Calculated properties

## Sc4Ni2GaGe4 [C2/m]
HSE06 hybrid DFT results
theoretical band gap: 0.00 eV

## Ti2WAl [Fm-3m], (110) surface, 11.1 Å film
HSE12 results
remark: doubtful: it includes the strain energy of another functional's geometry
surface energy σ: 2.52 J/m²

## La₂VPt₃Si₄ [P4̄m2, tetragonal], neutral antisite Si on the Pt sublattice (Si(Pt)) (5-fold site), periodic cell with 30 atoms
HSEsol results
D(E) averaged from about 0.4 eV below to about 0.4 eV above E_F: 0.313 states/eV per atom
electron spin polarization in an energy window around E_F: 5.36 %
total spin magnetic moment of the cell: 7.469 μB
maximum site-projected spin moment: 2.301 μB

## Mg₃Cu₈Zn [Cm, monoclinic], neutral antisite Zn on the Cu sublattice (Zn(Cu)) (site 2 of 6), 36-atom host supercell, chemical potentials taken from the elemental phases
r2SCAN meta-GGA results
formation energy E_f: -0.22 eV